First-principles data

| formula | symmetry | system | method | average distance between the defect C and its 3 neighbouring Si atoms in a supercell of 64 lattice sites sampled at a single k-point [Å] | total spin moment m_spin [Bohr magnetons] |
|---|---|---|---|---|---|
| diamond cubic Si | Fd-3m | Ge on Si's site next to interstitial C, charge -1, Cs symmetry | DFT-r2SCAN | 1.782 | 1 |